ωB97M-V/SMD//B3LYP-D4 run on reaction of HF(aq) with the low-k SiOCH model cluster Si(CH3)(OH)2-OSiH3 that cleaves the Si–O bond, 4 further explicit waters, etchant at 1 mol/L, associative path (remark: this method missed its lab check) finished: ΔE‡_elec(gas) contribution to ΔG‡ (25 °C) = -21.5 kJ/mol, continuum solvation contribution to the Gibbs energy of activation at 25 °C = 20.2 kJ/mol, zero-point energy contribution to the Gibbs free energy of activation at 25 °C = 11.7 kJ/mol, thermal enthalpy contribution to ΔG‡ at 25 °C = -2.7 kJ/mol, −TΔS‡ at 25 °C = 59.1 kJ/mol
ωB97M-V/SMD//B3LYP-D4 run on Ge–O bond rupture on acid hydrolysis of Ge(OH)3-OH with H3O⁺ in aqueous medium, 3 further explicit waters, etchant at 1 mol/L, associative path (remark: this method missed its lab check; probably too high, as the hydronium must stay beside the bond) finished: ΔE‡_elec(gas) contribution to ΔG‡ (25 °C) = -58.3 kJ/mol, continuum solvation contribution to the Gibbs energy of activation at 25 °C = 36.7 kJ/mol, zero-point energy contribution to the Gibbs free energy of activation at 25 °C = 8.8 kJ/mol, thermal enthalpy contribution to ΔG‡ at 25 °C = -5.8 kJ/mol, −TΔS‡ at 25 °C = 64.5 kJ/mol
ωB97M-V/SMD//B3LYP-D4 run on the aqueous cleavage of the Zn-O bond of Zn(OH)(H2O)2-OZn(OH)(H2O)2 (a cluster model of an oxide of In, Ga, Zn or Sn, such as IGZO or ITO) by HF, 3 further explicit waters, etchant at 1 mol/L, a path on which the metal first binds the new group (remark: this method missed its lab check; the metal has fewer neighbors than in many solids, so may react far more easily than its film; the metal may hold too few waters; ωB97M-V's barriers on metals are below measured ones; forms with a further bridge, which can be much lower, were left out) finished: ΔE‡_elec(gas) contribution to ΔG‡ (25 °C) = 20.6 kJ/mol, continuum solvation contribution to the Gibbs energy of activation at 25 °C = 11.5 kJ/mol, zero-point energy contribution to the Gibbs free energy of activation at 25 °C = -2.4 kJ/mol, thermal enthalpy contribution to ΔG‡ at 25 °C = -3.1 kJ/mol, −TΔS‡ at 25 °C = 5.9 kJ/mol
ωB97M-V/SMD//B3LYP-D4 run on water-induced Si–Ge bond scission in aqueous Si(GeH3)(OH)2-GeH3 (a molecular model of SiGe), 3 further explicit waters, in pure water, associative path (remark: this method missed its lab check; ωB97M-V's barriers for Ge and SiGe are far above those from measured etch rates) finished: ΔE‡_elec(gas) contribution to ΔG‡ (25 °C) = 88.7 kJ/mol, continuum solvation contribution to the Gibbs energy of activation at 25 °C = -55.8 kJ/mol, zero-point energy contribution to the Gibbs free energy of activation at 25 °C = -5.8 kJ/mol, thermal enthalpy contribution to ΔG‡ at 25 °C = 0.1 kJ/mol, −TΔS‡ at 25 °C = 42.6 kJ/mol
ωB97M-V/SMD//B3LYP-D4 run on attack of the HO2⁻ anion on the Si-N bond of the silicon nitride model cluster Si(NHSiH3)2(NH2)-NHSiH3 in aqueous solution, cleaving it with the O-O bond of the anion preserved, 3 further explicit waters, etchant at 1 mol/L, associative path (remark: this method missed its lab check; ωB97M-V's Si-N barriers are far below those from measured etch rates) finished: ΔE‡_elec(gas) contribution to ΔG‡ (25 °C) = -84.8 kJ/mol, continuum solvation contribution to the Gibbs energy of activation at 25 °C = 67.3 kJ/mol, zero-point energy contribution to the Gibbs free energy of activation at 25 °C = 9.4 kJ/mol, thermal enthalpy contribution to ΔG‡ at 25 °C = -5.4 kJ/mol, −TΔS‡ at 25 °C = 66.9 kJ/mol
ωB97M-V/SMD//B3LYP-D4 run on Si–O bond cleavage by aqueous OH⁻ in the low-k organosilicate cluster model Si(CH3)(OH)2-OSiH3, 6 further explicit waters, etchant at 1 mol/L, associative path (remark: this method missed its lab check) finished: ΔE‡_elec(gas) contribution to ΔG‡ (25 °C) = 57.1 kJ/mol, continuum solvation contribution to the Gibbs energy of activation at 25 °C = -1.5 kJ/mol, zero-point energy contribution to the Gibbs free energy of activation at 25 °C = -0.4 kJ/mol, thermal enthalpy contribution to ΔG‡ at 25 °C = -4.0 kJ/mol, −TΔS‡ at 25 °C = 9.9 kJ/mol
ωB97M-V/SMD//B3LYP-D4 run on aqueous H2O2/HF oxidation of the edge SiH(OH)-Si bond on an H-terminated Si10 cage representing Si(100), 3 further explicit waters, etchant at 1 mol/L, its parts already together, multistep oxidation (remark: this method missed its lab check) finished: ΔE‡_elec(gas) contribution to ΔG‡ (25 °C) = 13.7 kJ/mol, continuum solvation contribution to the Gibbs energy of activation at 25 °C = 13.2 kJ/mol, zero-point energy contribution to the Gibbs free energy of activation at 25 °C = -4.2 kJ/mol, thermal enthalpy contribution to ΔG‡ at 25 °C = 4.4 kJ/mol, −TΔS‡ at 25 °C = 46.6 kJ/mol
ωB97M-V/SMD//B3LYP-D4 run on WO2(OH)-OWO2OH + 2 HF reaction (aqueous, W-O cleavage, WO3 cluster model), 3 further explicit waters, etchant at 1 mol/L, its parts already together, a path on which the metal first binds the new group (remark: this method missed its lab check; the metal has fewer neighbors than in many solids, so may react far more easily than its film; the metal may hold too few waters; ωB97M-V's barriers on metals are below measured ones; forms with a further bridge, which can be much lower, were left out) finished: ΔE‡_elec(gas) contribution to ΔG‡ (25 °C) = 26.1 kJ/mol, continuum solvation contribution to the Gibbs energy of activation at 25 °C = 33.4 kJ/mol, zero-point energy contribution to the Gibbs free energy of activation at 25 °C = -6.9 kJ/mol, thermal enthalpy contribution to ΔG‡ at 25 °C = -3.3 kJ/mol, −TΔS‡ at 25 °C = 6.0 kJ/mol
ωB97M-V/SMD//B3LYP-D4 run on H3PO4-mediated Sc–N bond scission in the ScN model cluster Sc(OH)2(H2O)-NHSc(OH)2(H2O) in water, 3 further explicit waters, etchant at 1 mol/L, a path on which the metal first binds the new group (remark: this method missed its lab check; the metal has fewer neighbors than in many solids, so may react far more easily than its film; the metal may hold too few waters; ωB97M-V's barriers on metals are below measured ones; forms with a further bridge, which can be much lower, were left out) finished: ΔE‡_elec(gas) contribution to ΔG‡ (25 °C) = -19.5 kJ/mol, continuum solvation contribution to the Gibbs energy of activation at 25 °C = 94.2 kJ/mol, thermal enthalpy contribution to ΔG‡ at 25 °C = -0.8 kJ/mol, −TΔS‡ at 25 °C = 1.9 kJ/mol
ωB97M-V/SMD//B3LYP-D4 run on acid-hydrolytic rupture of the Si–N linkage of Si(NH2)2(OH)-NHSiH3 (a molecular model of silicon nitride) by H3O⁺ in aqueous media, 6 further explicit waters, etchant at 1 mol/L, associative path (remark: this method missed its lab check; probably overstates the barrier, as another protonated group would leave first; ωB97M-V's Si-N barriers are far below those from measured etch rates) finished: ΔE‡_elec(gas) contribution to ΔG‡ (25 °C) = 119.0 kJ/mol, continuum solvation contribution to the Gibbs energy of activation at 25 °C = -41.1 kJ/mol, zero-point energy contribution to the Gibbs free energy of activation at 25 °C = -11.9 kJ/mol, thermal enthalpy contribution to ΔG‡ at 25 °C = -3.9 kJ/mol, −TΔS‡ at 25 °C = 7.8 kJ/mol
ωB97M-V/SMD//B3LYP-D4 run on Ge–Si oxidation reaction between ClO⁻ and the GeH(SiH3)2–SiH3 molecular cluster model of SiGe in aqueous solution, 3 further explicit waters, etchant at 1 mol/L, multistep oxidation (remark: this method missed its lab check; only the oxidant's O transfer was searched, and its Cl transfer may be much faster; ωB97M-V's barriers for Ge and SiGe are far above those from measured etch rates) finished: ΔE‡_elec(gas) contribution to ΔG‡ (25 °C) = -71.9 kJ/mol, continuum solvation contribution to the Gibbs energy of activation at 25 °C = 54.6 kJ/mol, zero-point energy contribution to the Gibbs free energy of activation at 25 °C = 10.3 kJ/mol, thermal enthalpy contribution to ΔG‡ at 25 °C = -2.1 kJ/mol, −TΔS‡ at 25 °C = 60.6 kJ/mol
ωB97M-V/SMD//B3LYP-D4 run on aqueous cleavage of the Si-O bond of SiF-O at a corner of the prism Si6O9, on the edge between its two triangles, whose other corners bear H (a cluster model of SiO2) by water, 3 further explicit waters, in pure water, associative path (remark: this method missed its lab check) finished: ΔE‡_elec(gas) contribution to ΔG‡ (25 °C) = 21.2 kJ/mol, continuum solvation contribution to the Gibbs energy of activation at 25 °C = -9.2 kJ/mol, zero-point energy contribution to the Gibbs free energy of activation at 25 °C = -0.2 kJ/mol, thermal enthalpy contribution to ΔG‡ at 25 °C = -1.6 kJ/mol, −TΔS‡ at 25 °C = 49.8 kJ/mol
ωB97M-V/SMD//B3LYP-D4 run on breaking of the silicon-silicon bond in Si(OH)3-SiH2F (a molecular model of silicon) by the HF2⁻ ion in water, 3 further explicit waters, etchant at 1 mol/L, associative path (remark: this method missed its lab check) finished: ΔE‡_elec(gas) contribution to ΔG‡ (25 °C) = -126.1 kJ/mol, continuum solvation contribution to the Gibbs energy of activation at 25 °C = 108.9 kJ/mol, zero-point energy contribution to the Gibbs free energy of activation at 25 °C = 14.2 kJ/mol, thermal enthalpy contribution to ΔG‡ at 25 °C = -3.4 kJ/mol, −TΔS‡ at 25 °C = 61.2 kJ/mol
ωB97M-V/SMD//B3LYP-D4 run on the aqueous cleavage of the Si-O bond of SiF3-OSi(OH)3 (a cluster model of SiO2) by OH⁻, 6 further explicit waters, etchant at 1 mol/L, associative path (remark: this method missed its lab check) finished: ΔE‡_elec(gas) contribution to ΔG‡ (25 °C) = 118.7 kJ/mol, continuum solvation contribution to the Gibbs energy of activation at 25 °C = -62.6 kJ/mol, zero-point energy contribution to the Gibbs free energy of activation at 25 °C = -4.5 kJ/mol, thermal enthalpy contribution to ΔG‡ at 25 °C = -4.1 kJ/mol, −TΔS‡ at 25 °C = 9.6 kJ/mol
ωB97M-V/SMD//B3LYP-D4 run on Si–N bond-breaking reaction between H2F3⁻ and a cluster mimicking silicon nitride (Si(OH)2F-NHSiH3) under aqueous conditions, 3 further explicit waters, etchant at 1 mol/L, associative path (remark: this method missed its lab check; ωB97M-V's Si-N barriers are far below those from measured etch rates) finished: ΔE‡_elec(gas) contribution to ΔG‡ (25 °C) = -59.4 kJ/mol, continuum solvation contribution to the Gibbs energy of activation at 25 °C = 33.6 kJ/mol, zero-point energy contribution to the Gibbs free energy of activation at 25 °C = 11.7 kJ/mol, thermal enthalpy contribution to ΔG‡ at 25 °C = -0.1 kJ/mol, −TΔS‡ at 25 °C = 55.6 kJ/mol
ωB97M-V/SMD//B3LYP-D4 run on aqueous cleavage of the Hf-O bond of Hf(OSiH3)2(OH)-OSiH3 (a cluster model of a silicate of Hf) by water, 3 further explicit waters, in pure water, hydrolysis (remark: this method missed its lab check; the metal has fewer neighbors than in many solids, so may react far more easily than its film; the metal may hold too few waters; ωB97M-V's barriers on metals are below measured ones; forms with a further bridge, which can be much lower, were left out) finished: ΔE‡_elec(gas) contribution to ΔG‡ (25 °C) = 42.8 kJ/mol, continuum solvation contribution to the Gibbs energy of activation at 25 °C = 13.9 kJ/mol, zero-point energy contribution to the Gibbs free energy of activation at 25 °C = -1.2 kJ/mol, thermal enthalpy contribution to ΔG‡ at 25 °C = -3.9 kJ/mol, −TΔS‡ at 25 °C = 8.5 kJ/mol
ωB97M-V/SMD//B3LYP-D4 run on Ge–Ge bond-breaking reaction between water and Ge(GeH3)3-GeH3 (a cluster representing germanium) under aqueous conditions with H3PO4 as the assisting species, 3 further explicit waters, etchant at 1 mol/L, direct path with no adduct (remark: this method missed its lab check; ωB97M-V's barriers for Ge and SiGe are far above those from measured etch rates) finished: ΔE‡_elec(gas) contribution to ΔG‡ (25 °C) = 163.0 kJ/mol, continuum solvation contribution to the Gibbs energy of activation at 25 °C = -37.5 kJ/mol, zero-point energy contribution to the Gibbs free energy of activation at 25 °C = -4.3 kJ/mol, thermal enthalpy contribution to ΔG‡ at 25 °C = 2.0 kJ/mol, −TΔS‡ at 25 °C = 53.5 kJ/mol
ωB97M-V/SMD//B3LYP-D4 run on HO2⁻-mediated Ge–Ge bond oxidation of the Ge model cluster GeH2(GeH3)–GeH3 in water, 4 further explicit waters, etchant at 1 mol/L, one-step oxidation (remark: this method missed its lab check; probably too high, as this functional overestimates saddles with a long O-O bond; ωB97M-V's barriers for Ge and SiGe are far above those from measured etch rates) finished: ΔE‡_elec(gas) contribution to ΔG‡ (25 °C) = -3.1 kJ/mol, continuum solvation contribution to the Gibbs energy of activation at 25 °C = 77.8 kJ/mol, zero-point energy contribution to the Gibbs free energy of activation at 25 °C = 1.0 kJ/mol, thermal enthalpy contribution to ΔG‡ at 25 °C = 3.8 kJ/mol, −TΔS‡ at 25 °C = 43.8 kJ/mol
ωB97M-V/SMD//B3LYP-D4 run on aqueous-phase Si-H cleavage reaction between HF and the SiH(SiH3)2-H cluster representing silicon, 4 further explicit waters, etchant at 1 mol/L, associative path (remark: this method missed its lab check) finished: ΔE‡_elec(gas) contribution to ΔG‡ (25 °C) = 53.3 kJ/mol, continuum solvation contribution to the Gibbs energy of activation at 25 °C = -12.2 kJ/mol, zero-point energy contribution to the Gibbs free energy of activation at 25 °C = -4.4 kJ/mol, thermal enthalpy contribution to ΔG‡ at 25 °C = 0.8 kJ/mol, −TΔS‡ at 25 °C = 49.9 kJ/mol
ωB97M-V/SMD//B3LYP-D4 run on water-induced Si–Ge bond scission in aqueous SiH2(GeH3)-GeH3 (a molecular model of SiGe), no further explicit waters, etchant at 1 mol/L, direct path with no adduct (remark: this method missed its lab check; ωB97M-V's barriers for Ge and SiGe are far above those from measured etch rates) finished: ΔE‡_elec(gas) contribution to ΔG‡ (25 °C) = 168.4 kJ/mol, continuum solvation contribution to the Gibbs energy of activation at 25 °C = -35.5 kJ/mol, zero-point energy contribution to the Gibbs free energy of activation at 25 °C = 4.3 kJ/mol, thermal enthalpy contribution to ΔG‡ at 25 °C = -2.3 kJ/mol, −TΔS‡ at 25 °C = 26.2 kJ/mol